clean (111) surface of Cu$_2$O, etch step COF2(g) → COF (on 1 Cu and 1 O) + F (on 2 Cu), with the surface's Cu-Cu formed, and Cu-Cu, Cu-Cu, Cu-O and Cu-O parted (COF2 breaking its C-F bond), simulation cell with a 1.24 nm² cross-section parallel to the surface; r2SCAN+rVV10 (remark: the reference surface relaxed to a lower form; the saddle covers only a later part of the step; the surface is metastable, as it has a lower form); fluorine-carbon distance in the transition-state geometry, for the bond that breaks: 1.48 Å; ω$_{imag}$ at the TS, lower bound on its absolute value: 78 cm-1